Within DFT-PBEsol, the point defect Al<sub>Ga</sub> (site 2 of 2) in ordered In<sub>0.25</sub>Ga<sub>0.75</sub>As<sub>0.5</sub>Sb<sub>0.5</sub> (C2) (1 out of 12) is found to have a substitution energy of -0.12 eV.
The point defect As<sub>Pb</sub> (9-fold site) in Pb<sub>3</sub>Sr<sub>5</sub>F (Fmmm) (1 out of 12) was studied in r2SCAN+SOC (remark: doubtful: it includes the strain energy of another functional's geometry), where its substitution energy equals -1.22 eV.
The point defect Na<sub>Cr</sub> in C11b AlCr<sub>2</sub> (1 out of 18) was studied in hybrid DFT (HSE06), where its substitution energy equals 3.17 eV.
Within DFT-PBEsol, the point defect Pd<sub>Au</sub> in AuZr (P4/nmm) (1 out of 16) is found to have a substitution energy of -0.10 eV.
The point defect Hf<sub>U</sub> in Ir<sub>2</sub>USi<sub>2</sub> (I4/mmm) (1 out of 6) was studied in hybrid DFT (HSE06), where its substitution energy equals 1.04 eV.
Within DFT (r2SCAN), the point defect Sb<sub>Mo</sub> in ordered W<sub>0.5</sub>Mo<sub>0.5</sub>STe (R3m) (1 out of 4) (remark: doubtful: it includes the strain energy of another functional's geometry) is found to have a substitution energy of 4.08 eV.
The point defect Se<sub>Cl</sub> in FeNaCs<sub>2</sub>Cl<sub>6</sub> (I4/mmm) (1 out of 18) was studied in r2SCAN+rVV10, where its substitution energy equals 2.94 eV.
Within BEEF-vdW, a substitutional vanadium impurity at the Nb site in β-W-type InNb<sub>3</sub> (1 out of 24) (remark: doubtful: it includes the strain energy of another functional's geometry) is found to have a substitution energy of 0.36 eV.